{"compound": "gaseous In(EtCp)Me2", "system": "name: (ethylcyclopentadienyl)dimethylindium", "method": "ωB97X-D3(BJ)", "Hirshfeld charge on the In atom [e]": 0.56, "Hirshfeld charge on the ethylcyclopentadienyl ligand [e]": -0.21, "least positive Hirshfeld charge on one methyl ligand [e]": -0.18, "most positive Hirshfeld charge on one methyl ligand [e]": -0.17}
{"compound": "SO₂ on an amorphous SiO₂ film surface with [OH] = 4.1 nm⁻²", "system": "adsorbed without dissociation, 0.69/nm²", "method": "r2SCAN+rVV10", "remark": "one small patch, and a learned potential made the glass; the surface is metastable, as it has a lower form; at best metastable, as a reacted form is lower in r2SCAN+rVV10", "net Bader charge on the adsorbate [e]": 0.02, "vacuum level shift on adsorption [eV]": 0.24}
{"compound": "amorphous InGaZnO₄ quenched at 270 K/ps", "system": "O atom (neighbours Ga at 1.87 Å (which has 4 O), In at 2.12 Å (4 O), In at 2.16 Å (5 O); 2.61 Å from the defect) at an O vacancy holding one H (charge +1; as H on metal; the missing O was bonded to 2 In, 1 Ga and 1 Zn; nearest metals Ga at 1.8 Å, In at 2.2 Å, In at 2.3 Å, Zn at 2.4 Å and In at 3.6 Å)", "method": "LAK ΔSCF on r2SCAN geometries", "remark": "not checked against measurements; a learned potential made the glass; without the cell's charged background, about 0.2 eV higher per unit of positive charge", "core-level O 1s binding-energy shift (relative to its element's mean in the defect-free film) [eV]": 0.60}
{"compound": "wz-GaN with a cation-site Sc concentration of 8.33%", "system": "(0001) layer biaxially strained by -2%, one Ga₄₄Sc₄N₄₈ quasirandom cell, no configurational averaging", "method": "DFT (PBEsol)", "remark": "not checked against measurements", "electromechanical coupling kt² [%]": 1.0}
{"compound": "amorphous HfO₂ surface with an OH density of 6.7 nm⁻²", "system": "reaction O-[C6H11]* + Hf(NMe2)4 → O-Hf(NMe2)3* + [C6H11]NMe2 (Hf(NMe2)4 = tetrakis(dimethylamido)hafnium) at a full inhibitor layer of 3-hexyne (bound by hexyne + H* → C6H11*; 2.5 per nm²), less one molecule per cell,, 1.19 nm² periodic slab model", "method": "rev-vdW-DF2//r2SCAN+rVV10", "remark": "not checked against measurements; one patch of a glass that a learned potential made", "reaction energy (from the separated reactants to the adsorbed products) [eV]": -1.33}
{"compound": "reaction Mo(acac)* → Mo(CH3C(O)CC(CH3)O)* + H* on Mo(110)", "system": "acac: acetylacetonate", "method": "rev-vdW-DF2", "remark": "this method puts whole depositions too far uphill", "reaction energy (each species adsorbed separately) [eV]": -0.36}
{"compound": "β-Si₃N₄(0001) surface terminated with 6.0 OH nm⁻² and 6.0 NH nm⁻²", "system": "reaction O-[C4H12NSi]* + Ru(EtCp)2 → O-Ru(EtCp)* + [C4H12NSi]EtCp (Ru(EtCp)2 = bis(ethylcyclopentadienyl)ruthenium) at a full inhibitor layer of bis(dimethylamino)dimethylsilane (bound by SiMe2(NMe2)2 + H* → SiC4H12N* + C2H7N; 2.0 per nm²), less one molecule per cell,, 1.50 nm² periodic slab model", "method": "optB88-vdW//r2SCAN+rVV10", "remark": "not checked against measurements; from a constrained structure, not a true saddle; the slab has a lower form", "transition-state energy (relative to the separated reactants) [eV]": 4.77, "activation barrier (from the adsorbed state) [eV]": 6.19}
{"compound": "clean (0001) facet of Ru", "system": "HfCl4 adsorbed on a full inhibitor layer of N,N-dimethylaniline (bound by PhNMe2 → C8H10N* + ½ H2; 1.9 per nm²), less one molecule per cell,, 1.57 nm² periodic slab model", "method": "r2SCAN+rVV10", "remark": "not checked against measurements", "molecular adsorption energy (negative if bound) [eV]": -3.31}
{"compound": "the aqueous half-reaction [Pt(OH)2(H2O)4]²⁺ + 2 H⁺ + 2 e⁻ ⇌ [Pt(H2O)4]²⁺ + 2 H2O", "method": "DLPNO-CCSD(T)/CBS//B3LYP-D4 plus ωB97M-V/SMD solvation with no outer waters", "remark": "the same calculation in ωB97M-V/SMD missed its lab check; the method's mean absolute error on like measurements is 0.29 V", "standard reduction potential vs SHE [V]": 1.23}
{"compound": "(Na, Ga)-codoped w-ZnO with Na on 16.7% and Ga on 16.7% of cation sites", "system": "cell and ions relaxed to zero stress, single Zn₃₂Na₈Ga₈O₄₈ SQS cell", "method": "r2SCAN meta-GGA", "remark": "not checked against measurements", "longitudinal sound speed along c at open circuit [km/s]": 5.94}
{"compound": "Si(001)-(2×1):Cl surface", "system": "band of the Si-Cl stretch of Cl bonded to Si (one mode per cell) at the reacting site before the step H(g) + Cl* → HCl(g) (at a surface Si atom), slab model with a cell area of 2.4 nm²", "method": "rev-vdW-DF2", "mean length of the stretching bonds [Å]": 2.074}
{"compound": "the transition state of the gas-phase ligand exchange Ti(CH3)Cl3 + Si2H6 → TiH(CH3)Cl2 + SiH3SiH2Cl", "system": "singlet path", "method": "ωB97X-D3(BJ)", "Ti-Cl distance (breaking bond) [Å]": 2.39, "Ti-Cl Mayer bond order (breaking bond)": 0.66, "Si-H distance (breaking bond) [Å]": 1.66, "Si-H Mayer bond order (breaking bond)": 0.39, "Ti-H distance (forming bond) [Å]": 1.75, "Ti-H Mayer bond order (forming bond)": 0.50}